Computed values

According to LAK, Ta<sub>2</sub>Ti<sub>3</sub>Pt<sub>3</sub> (Cmmm) (remark: doubtful: it includes the strain energy of another functional's geometry) has a formation energy of -0.62 eV atom⁻¹.
According to PBEsol+DMFT, a (110) slab of TiMnCoGe (F-43m) (d<sub>slab</sub> = 8.1 Å) has a largest screened d-shell local moment in the paramagnetic phase of 2.744 μ_B and a largest equal-time local magnetic moment of any d shell of 3.091 μ_B.
According to AM05, a neutral missing zinc atom (site 4 of 5) in Y<sub>2</sub>NiZn<sub>7</sub> (P-4m2) (supercell size: 30 atoms) has a mean density of states in a window of roughly ±0.4 eV centred on E<sub>F</sub> of 0.600 states/eV per atom.
According to r2SCAN+SOC, a (10-10) slab of Sc<sub>2</sub>Rh<sub>3</sub>Ga (P-3m1) (d<sub>slab</sub> = 11.4 Å) (remark: doubtful: it includes the strain energy of another functional's geometry) has a surface energy σ of 2.02 J m-2.
According to HISS, the (100) surface of Zn2SnSiAs4 (I-42m) (8.5 Å film) (remark: doubtful: it includes the strain energy of another functional's geometry) has a surface energy σ of 0.93 J m-2.
According to SevenNet-l3i5 (machine-learned potential), Ir<sub>2</sub>Cu<sub>2</sub>S<sub>3</sub>O<sub>3</sub> (Cm) (remark: doubtful: the cell and its end members may not have kept one structure) has a mixing energy relative to IrCuO<sub>3</sub> and IrCuS<sub>3</sub> in the C2/m structure of 115.6 meV/atom.
At the DFT (r2SCAN) level, sulfur-site selenium (site 2 of 2) in GdPS (Pnma) (1 of 16 replaced) shows a cell spin magnetic moment of 112 μ_B and a largest on-site spin moment of 7.026 μ_B.
According to hybrid DFT (HSE06), nickel-site tungsten in D019 Ni<sub>3</sub>In (1 of 18 replaced) (remark: doubtful) has a ΔE<sub>sub</sub> of 0.79 eV.
At the r2SCAN+D3(BJ)-ATM level, P substituting for S (site 6 of 8) in TiSn3S8 (P3m1) (1 in 24) (remark: doubtful: the moment doesn't fit the electron count, so bands are partly filled on this k-mesh) shows a cell spin magnetic moment of 0.760 μ_B and a largest on-site spin moment of 0.249 μ_B.
At the hybrid DFT (HSE06) level, the (001) surface of La2Sb (Pnma) (21.0 Å film) shows a work function φ of 2.66 eV.
According to r2SCAN+D3(BJ), gallium-site germanium (next to 1 Ga and 3 Se) in ordered In<sub>0.5</sub>Ga<sub>0.5</sub>Se<sub>0.75</sub>Te<sub>0.25</sub> (P1) (1 of 8 replaced) has a cell parameter a of 3.988 Å, a lattice parameter b of 6.923 Å, a c-axis lattice parameter of 8.610 Å, a ⟨d⟩ from the doped site to its 4 NNs of 2.599 Å and a volume change per atom of 0.328 %.
According to DFT (r2SCAN), ordered Cs<sub>0.5</sub>K<sub>0.5</sub>PbBi (Cm) has a mean density of states in a window of roughly ±0.4 eV centred on E<sub>F</sub> of 0.100 states/eV per atom.
According to DFT (r2SCAN), francium-site barium in FrNa<sub>2</sub>Cu<sub>3</sub>P<sub>2</sub> (R-3m) (1 of 4 replaced) has a cell parameter a of 5.303 Å, a c-axis lattice parameter of 21.37 Å, a ⟨d⟩ from the doped site to its 18 NNs of 3.694 Å and a volume change per atom of -8.438 %.
At the hybrid DFT (HSE06) level, a neutral missing arsenic atom (site 2 of 2) in ordered Ta<sub>0.25</sub>Nb<sub>0.75</sub>As<sub>0.5</sub>P<sub>0.5</sub> (C2) (vs. pure elements, 32 atoms/cell) (remark: doubtful: it includes the strain energy of another functional's geometry) shows a formation enthalpy of 4.45 eV.
At the hybrid DFT (HSE06) level, MgTiN2 (R-3m) shows a theoretical E<sub>g</sub>^dir of 2.555 eV.
According to DFT (r2SCAN), ordered Mg<sub>0.25</sub>Zn<sub>0.5</sub>Hg<sub>0.25</sub>Se<sub>0.5</sub>Te<sub>0.5</sub> (Pm) has a Voigt–Reuss–Hill shear modulus of 19.20 GPa, a Hill-averaged Young's modulus of 50.88 GPa, a maximum zone-centre vibrational frequency of the computational cell of 281.9 cm⁻¹, a mixing energy relative to Zn<sub>3</sub>HgSe<sub>2</sub>Te<sub>2</sub> and Mg<sub>3</sub>HgSe<sub>2</sub>Te<sub>2</sub> in the Amm2 structure of 10.31 meV/atom, a Poisson's ratio (Hill) of 0.325 and a v<sub>L</sub> (polycrystal) of 3.619 km s⁻¹.
According to DFT (PBEsol), a (100) slab of LaCuIrGe<sub>2</sub> (I-4m2) (d<sub>slab</sub> = 8.3 Å) has a work function φ of 3.65 eV.
At the HSE06+D3 level, a nanosheet of As<sub>2</sub>O<sub>3</sub> (C2) (3-layer slab) shows a cleavage energy E<sub>cl</sub> of 0.16 J m-2.
According to HSEsol, sulfur-site antimony (site 2 of 4) in wurtzite-kesterite Ag<sub>2</sub>ZnSiS<sub>4</sub> (1 of 16 replaced) has a theoretical widest DOS gap near the Fermi level E<sub>F</sub> of 1.034 eV, a theoretical energy gap between occupied and unoccupied states of 1.034 eV, a cell spin magnetic moment of 1 μ_B and a largest on-site spin moment of 0.257 μ_B. Experimentally, undoped Ag2ZnSiS4 (monoclinic, Pc) has a band gap of 3.28 eV (direct).
According to hybrid DFT (HSE06), a (100) slab of Mg<sub>2</sub>YAu<sub>2</sub> (I4/mmm) (d<sub>slab</sub> = 4.0 Å) (remark: doubtful: it includes the strain energy of another functional's geometry) has a surface energy σ of 1.01 J m-2.
At the DFT (r2SCAN) level, Si<sub>4</sub>C (Imm2) shows a cell parameter a of 3.501 Å, a lattice parameter b of 17.64 Å and a c-axis lattice parameter of 5.045 Å.
At the PET-OMat-S (machine-learned potential) level, La2NiAl4Ge2 (I4/mmm) shows a Voigt–Reuss–Hill shear modulus of 50.93 GPa, a Hill-averaged Young's modulus of 123.5 GPa, a second-order elastic constant C<sub>11</sub> of 134.1 GPa, a second-order elastic constant C<sub>12</sub> of 43.78 GPa, a second-order elastic constant C<sub>13</sub> of 32.18 GPa and a second-order elastic constant C<sub>33</sub> of 158.7 GPa.
At the MACE-MPA-0 (machine-learned potential) level, Ti<sub>4</sub>Ru<sub>2</sub>Fe<sub>4</sub>Ir<sub>2</sub>ZnGa<sub>3</sub> (Fmm2) shows a cell volume per atom of 13.5 A^3/atom.
At the HISS level, a sheet of Ta2Te2Se shows a work function φ of 4.96 eV.
According to HISS, gallium-site zinc in ordered In<sub>0.75</sub>Ga<sub>0.25</sub>Bi (P-43m) (1 of 4 replaced) has a mean density of states in a window of roughly ±0.4 eV centred on E<sub>F</sub> of 0.337 states/eV per atom.
At the DFT (PBEsol) level, a (11-20) slab of RuRhCoAl (P3m1) (d<sub>slab</sub> = 8.2 Å) shows a work function φ of 4.43 eV.
According to hybrid DFT (HSE06), Ti4CoPd (P4/mmm) has a mean density of states in a window of roughly ±0.2 eV centred on E<sub>F</sub> of 0.511 states/eV per atom, a spin polarization near E<sub>F</sub> of 6.72 % and a largest on-site spin moment of 1.628 μ_B.
At the HSE06+D3(BJ) level, Zr<sub>2</sub>TaSe<sub>5</sub>Te (P1) shows a mean density of states in a window of roughly ±0.4 eV centred on E<sub>F</sub> of 0.267 states/eV per atom.
At the MACE-MPA-0 (machine-learned potential) level, AlAsO<sub>4</sub> (Cmmm) shows a K<sub>0</sub> of 203 GPa. In experiments on AlAsO4 (trigonal, P3121), the bulk modulus is 36 GPa.
According to TASK, a (100) slab of YNi<sub>4</sub>Sb<sub>2</sub> (P4<sub>2</sub>/mnm) (d<sub>slab</sub> = 11.1 Å) has a work function φ of 3.67 eV.
At the r2SCAN+SOC level, the (10-10) surface of SrAgIn (P-62m) (20.2 Å film) shows a mean density of states in a window of roughly ±0.2 eV centred on E<sub>F</sub> of 0.559 states/eV per atom.
At the r2SCAN+rVV10 level, a nanosheet of HMnCl<sub>3</sub> (P-1) (2-layer slab) (remark: not the ground state) shows an electron affinity (EA) of 3.63 eV.